Calculated properties

| Compound | Symmetry | Method | Refractive index n (λ → ∞) | Optical dielectric constant | n(589 nm) | Zero-frequency electronic birefringence Δn(0) | Δn(589 nm) | V-number |
|---|---|---|---|---|---|---|---|---|
| Cr₂ScYO₆ | R3, no. 146 | r²SCAN+U shifted to the HSE06 gap | 2.10 | 4.39 | 2.14 | 0.041 | 0.043 | 34 |